{"compound": "bare α-quartz SiO2(0001), closed by siloxane bridges", "system": "surface Si atom (bonded to 3 O, and to N of the adsorbate; 0.1 Å below the adsorbate-free surface's top heavy atom) beside the adsorbed product of the step SiMe3(NMe2) → SiMe3* + NMe2*, coverage 0.70 per nm²", "method": "r²SCAN+rVV10", "remark": "the product may have lower forms", "shortest Si–O bond [Å]": 1.59, "max. Si-O bond distance [Å]": 1.73, "silicon–nitrogen bond distance to the adsorbate [Å]": 1.72}
{"compound": "germanium (Ge)", "system": "Pd on a lattice site (Pd_{Ge}), net spin 1 μB at charge +1 and 0 μB at charge 0", "method": "r2SCAN meta-GGA", "remark": "the spin is unsure; one charge would lose its carrier to a band; such values missed their lab check", "relaxation energy in charge state +1, from the equilibrium geometry of charge state 0 [eV]": 0.06, "Huang–Rhys factor in charge state +1, starting from the geometry of charge state 0": 7.3, "effective vibrational energy ħΩ of the charge +1 state along the +1/0 configuration coordinate [meV]": 8, "relaxation energy in charge state 0, from the equilibrium geometry of charge state +1 [eV]": 0.02, "Huang–Rhys factor in charge state 0, starting from the geometry of charge state +1": 3.5, "effective vibrational energy ħΩ of the charge 0 state along the +1/0 configuration coordinate [meV]": 7}
{"compound": "amorphous oxide with a metal composition of In:Ga:Zn = 2:3:1", "system": "O atom (bonded to 3 In at 2.05 to 2.16 Å), defect-free, quenched sample 5", "method": "HSE06 on r²SCAN geometries", "remark": "such values missed their lab check; a learned potential made the glass", "nuclear quadrupole coupling constant C_Q of ¹⁷O [MHz]": 4.31}
{"compound": "shorted MIM capacitor with a wurtzite Ga0.67Sc0.33N(0001) dielectric and Mo(110) electrodes", "system": "8 cation planes thick, ordered alloy with zigzag chains of the rarer cation, bcc Mo strained to fit the film, single domain", "method": "r²SCAN+rVV10", "remark": "not checked against measurements", "lower principal epitaxial strain of the electrode on the film (tensile positive) [%]": -3.3, "upper principal value of the electrode's lattice-mismatch strain when fitted to the film (positive if stretched) [%]": 5.2}
{"compound": "freestanding (001)-oriented tetragonal Hf0.5Zr0.5O2 (P42/nmc) thin film with a thickness of 4 cation layers", "system": "indexed on a 3.6 × 3.6 × 5.2 Å cell, Hf and Zr in alternate planes, in-plane lattice relaxed, with areas as cut, bare", "method": "r²SCAN on r²SCAN+rVV10 geometries", "remark": "not checked against measurements; the film left that phase as it relaxed, and what it became depends on the search", "surface excess energy per unit area relative to the parent crystal, averaged over both sides [J/m2]": 0.837}
{"compound": "adsorbed ZrCl on the Al-terminated ZrAl3(110) slab in the D0₂₃ structure", "method": "rev-vdW-DF2", "remark": "this method missed its lab check", "formation energy relative to Zr(s), HCl(g) and H2(g) [eV]": -2.05}
{"compound": "clean (110) surface of InP", "system": "O atom (bonded to H and C, and to In of the surface) of intact adsorbed iPrOH, coverage 0.68 per nm²", "method": "HSE06 ΔSCF on r²SCAN+rVV10 geometries", "remark": "not checked against measurements", "O 1s core-level shift (CLS) vs. O bonded to H and C in gas-phase iPrOH [eV]": -0.67}
{"compound": "Si(111) bearing one H on each top Si atom, 7.8 per nm² of these then exchanged for Cl", "system": "one impact of a neutral 25 eV Ar atom, incident along the normal, on a line that passes 1.72 Å from Cl 2.1 Å above the top and 1.72 Å from Si at the top, slab at 0 K, depths below the host's highest atom, negative above it", "method": "r²SCAN molecular dynamics", "remark": "one trajectory, not a mean", "distance from the projectile to the nearest atom at 1.2 fs [Å]": 3.70, "distance from the projectile to the nearest atom at 7.1 fs [Å]": 3.14, "distance from the projectile to the nearest atom at 13 fs [Å]": 2.62, "distance from the projectile to the nearest atom at 19.1 fs [Å]": 2.21, "distance from the projectile to the nearest atom at 24.3 fs [Å]": 2.04, "distance from the projectile to the nearest atom at 25.7 fs [Å]": 2.03}
{"compound": "pristine molybdenum (110) substrate", "system": "C atom (bonded to H, 2 C and Ru, and to Mo of the surface; C-C 1.43 to 1.50 Å, C-Ru 2.25 Å, C-surface Mo 2.55 Å) of intact adsorbed (benzene)(1,3-cyclohexadiene)ruthenium, coverage 0.89 per nm²", "method": "RPBE ΔSCF on r²SCAN+rVV10 geometries", "remark": "not checked against measurements; partly dissociated, with a bond stretched by over 18%", "core-level C 1s binding-energy shift (relative to C bonded to H, 2 C and Ru in gaseous Ru(C6H6)(chd), a mean over 6 such atoms, after adding the adsorbate-free surface's work function) [eV]": -1.37}
{"compound": "pristine (111) facet of Al", "system": "ordered monolayer of the alkyne C20H38 (R-C≡CH → RCC* + ½ H2, R = octadecyl), 4.15 molecules per nm², 2 per cell", "method": "BEEF-vdW on rev-vdW-DF2 geometries", "remark": "not checked against measurements", "work function of the bare surface [eV]": 4.27}
{"compound": "amorphous oxide with a metal composition of In:Ga:Zn = 4:1:1", "system": "Ga atom (bonded to 4 O; 3.43 Å from the defect) at interstitial H (charge -1; as a hydroxyl; nearest metals Zn at 2.4 Å, In at 2.5 Å, Zn at 2.7 Å, In at 2.8 Å and In at 3.0 Å)", "method": "r2SCAN meta-GGA", "remark": "not checked against measurements; a learned potential made the glass; it may ionize in a larger cell; metals trap two of the electrons, and in HSE06 such forms are almost never as stable as charge +1; without the cell's charged background, about 0.2 eV higher per unit of positive charge; with the core hole its sign may differ", "initial-state Ga 1s binding energy relative to the average for gallium in the defect-free film [eV]": -0.31, "Ga 1s binding energy shift in the initial-state approximation, relative to the same atom without the defect [eV]": 0.04}
{"compound": "free-standing HfO2 slab (parent phase: monoclinic P21/c, orientation: (001), cation layers: 6)", "system": "2×1 cell, bare, doped with 2 Nd for Hf and 1 O vacancy per 53 Å² cell, dopants in the second cation layer", "method": "r²SCAN+rVV10", "remark": "not checked against measurements", "Nd incorporation energy from hexagonal Nd2O3 with monoclinic HfO2 formed [eV per Nd]": 0.597, "doping-induced change in the vacuum level difference (dopant-side surface minus opposite surface) [eV]": -1.02}